DFT results

Within DFT-HSE06, a Ga-on-Ni substitution in tetragonal NiC4N6 in P42/mnm (1 out of 4) is found to have a theoretical largest gap near EF of 3.080 eV, a theoretical energy separation between the highest filled and lowest empty states of 0.000 eV, a cell spin magnetic moment of 5 μB and a max. atomic spin moment ms of 1.705 μB.
Within DFT-PBEsol, a Sc-on-Ge substitution in half-Heusler TiPtGe (1 out of 8) is found to have a theoretical largest gap near EF of 0.315 eV and a theoretical energy separation between the highest filled and lowest empty states of 0.000 eV.
monoclinic Na2GeO3 in Cm was studied in PBEsol+D3(BJ), where its theoretical largest gap near EF equals 3.139 eV and its theoretical energy separation between the highest filled and lowest empty states equals 3.139 eV.
Within r²SCAN+D3(BJ), neutral antisite S on the Pt sublattice in monoclinic ZrPtSSe3 in Pm (simulation box of 24 atoms) is found to have a theoretical largest gap near EF of 0.521 eV and a theoretical energy separation between the highest filled and lowest empty states of 0.521 eV.